{"formula": "Laves phase KBi2", "xc": "MACE-MPA-0 (machine-learned potential)", "isotropic shear modulus μ (Hill approximation) [GPa]": 8.27, "polycrystalline Young's modulus (Hill) [GPa]": 22.41, "C11 [GPa]": 35.96, "C12 [GPa]": 20.69, "C44 [GPa]": 8.72, "Hill-averaged Poisson ratio": 0.355}
{"formula": "Ti4In2NO", "sg": "P-3m1, #164", "xc": "MACE-MPA-0 (machine-learned potential)", "isotropic shear modulus μ (Hill approximation) [GPa]": 69.37, "polycrystalline Young's modulus (Hill) [GPa]": 178.1, "C11 [GPa]": 215.1, "C12 [GPa]": 77.69, "C13 [GPa]": 99.01, "C33 [GPa]": 268.9}
{"formula": "magnesium zinc oxide MgZnO2", "sg": "Cm, #8", "xc": "rigid-ion Morse (force field)", "isotropic shear modulus μ (Hill approximation) [GPa]": 34.08, "polycrystalline Young's modulus (Hill) [GPa]": 94.22}
{"formula": "LaSr4", "sg": "R-3m", "xc": "PET-OMAD-S (machine-learned potential)", "isotropic shear modulus μ (Hill approximation) [GPa]": 6.84, "polycrystalline Young's modulus (Hill) [GPa]": 17.69, "C11 [GPa]": 28.93, "C12 [GPa]": 10.74, "C13 [GPa]": 4.56, "C33 [GPa]": 30.88}
{"formula": "Pb2SSe", "sg": "C2/m, #12", "xc": "DFT-LDA", "isotropic shear modulus μ (Hill approximation) [GPa]": 34.64, "polycrystalline Young's modulus (Hill) [GPa]": 87.53, "Hill-averaged Poisson ratio": 0.263, "longitudinal wave velocity of the polycrystalline aggregate [km/s]": 3.568, "polycrystalline transverse sound velocity [km/s]": 2.022, "Debye temperature from elastic constants [K]": 226.7}
{"formula": "manganese nickel nitride Mn2Ni2N", "sg": "Cmmm, #65", "xc": "MACE-MPA-0 (machine-learned potential)", "isotropic shear modulus μ (Hill approximation) [GPa]": 72.87, "polycrystalline Young's modulus (Hill) [GPa]": 189.9}
{"formula": "scandium indium nitride Sc3InN4", "sg": "Pm-3m, #221", "xc": "DFT-LDA", "isotropic shear modulus μ (Hill approximation) [GPa]": 147.7, "polycrystalline Young's modulus (Hill) [GPa]": 361.7, "C11 [GPa]": 403.7, "C12 [GPa]": 125.9, "C44 [GPa]": 153.9}
{"formula": "intermetallic MnAg3", "sg": "Pmm2, #25", "xc": "PET-OMat-S (machine-learned potential)", "isotropic shear modulus μ (Hill approximation) [GPa]": 27.46, "polycrystalline Young's modulus (Hill) [GPa]": 74.44, "Hill-averaged Poisson ratio": 0.355, "longitudinal wave velocity of the polycrystalline aggregate [km/s]": 3.669, "polycrystalline transverse sound velocity [km/s]": 1.738, "Debye temperature from elastic constants [K]": 225.2}
{"formula": "indium aluminum oxide InAl3O6", "sg": "Cm, #8", "xc": "SevenNet-0 (machine-learned potential)", "isotropic shear modulus μ (Hill approximation) [GPa]": 67.33, "polycrystalline Young's modulus (Hill) [GPa]": 176.3, "Hill-averaged Poisson ratio": 0.310, "longitudinal wave velocity of the polycrystalline aggregate [km/s]": 7.402, "polycrystalline transverse sound velocity [km/s]": 3.887, "Debye temperature from elastic constants [K]": 584.2}
{"formula": "sodium silver bromide NaAgBr2", "sg": "P3m1, #156", "xc": "PET-MAD-S 1.6 (machine-learned potential)", "isotropic shear modulus μ (Hill approximation) [GPa]": 12.06, "polycrystalline Young's modulus (Hill) [GPa]": 32.07, "C11 [GPa]": 48.26, "C12 [GPa]": 22.75, "C13 [GPa]": 24.55, "C33 [GPa]": 42.66}
{"formula": "KRbInLiCl6", "sg": "F-43m, #216", "xc": "PET-OMat-S (machine-learned potential)", "isotropic shear modulus μ (Hill approximation) [GPa]": 10.73, "polycrystalline Young's modulus (Hill) [GPa]": 27.65, "C11 [GPa]": 32.94, "C12 [GPa]": 16.17, "C44 [GPa]": 12.66, "Hill-averaged Poisson ratio": 0.288}
{"formula": "Pb3Si3N8", "sg": "R3, #146", "xc": "PET-MAD-S 1.6 (machine-learned potential)", "isotropic shear modulus μ (Hill approximation) [GPa]": 46.33, "polycrystalline Young's modulus (Hill) [GPa]": 125.6, "C11 [GPa]": 200.2, "C12 [GPa]": 92.73, "C13 [GPa]": 112.1, "C33 [GPa]": 305.5}
{"formula": "Zn6WO8", "sg": "Fm-3m", "xc": "r2SCAN meta-GGA", "remark": "doubtful", "isotropic shear modulus μ (Hill approximation) [GPa]": 45.44, "polycrystalline Young's modulus (Hill) [GPa]": 122.0, "C11 [GPa]": 168.1, "C12 [GPa]": 109.2, "C44 [GPa]": 60.76, "Hill-averaged Poisson ratio": 0.342}
{"formula": "2H-GaAs", "xc": "PET-OMat-S (machine-learned potential)", "isotropic shear modulus μ (Hill approximation) [GPa]": 37.88, "polycrystalline Young's modulus (Hill) [GPa]": 93.27, "energy difference ΔE with respect to the zincblende phase [meV atom⁻¹]": 3.94, "observed": "GaAs (F-43m): Young's modulus = 116 GPa; GaAs (zincblende, F-43m): shear modulus = 48.8 GPa (isotropic polycrystal average)"}
{"formula": "alpha-Ti3Au", "sg": "Pm-3m", "xc": "MACE-MPA-0 (machine-learned potential)", "isotropic shear modulus μ (Hill approximation) [GPa]": 19.75, "polycrystalline Young's modulus (Hill) [GPa]": 56.54, "C11 [GPa]": 142.8, "C12 [GPa]": 133.7, "C44 [GPa]": 46.19, "Hill-averaged Poisson ratio": 0.431}
{"formula": "Sr2ZrTiO6", "sg": "Amm2", "xc": "MACE-MPA-0 (machine-learned potential)", "isotropic shear modulus μ (Hill approximation) [GPa]": 46.67, "polycrystalline Young's modulus (Hill) [GPa]": 124.3, "Hill-averaged Poisson ratio": 0.332, "longitudinal wave velocity of the polycrystalline aggregate [km/s]": 6.127, "polycrystalline transverse sound velocity [km/s]": 3.076, "Debye temperature from elastic constants [K]": 428.1}